Calculated properties

GGA-PBEsol gives diffusion of the interstitial H along the (10-11) twin boundary in WC-type TaN (remark: not checked against measurements) an E_seg relative to the same defect in bulk TaN (negative = bound) of -1.19 eV.